| compound | space group | case | functional | remark | overall reaction energy, normalized per atom removed [eV] |
|---|---|---|---|---|---|
| AlF$_{3}$ bulk phase | R-3c | etch reaction AlF3(s) + 3 iPrOH(g) → Al(OiPr)3(g) + 3 HF(g) | HSE06-D3(BJ)//r2SCAN+rVV10 | only r2SCAN+rVV10 has a lab check's verdict | 4.52 |
| MnCl$_{2}$ bulk phase | R-3m | etch reaction MnCl2(s) + PF3(g) → MnCl2(PF3)(g) | rev-vdW-DF2//r2SCAN+rVV10 | only r2SCAN+rVV10 has a lab check's verdict | 1.66 |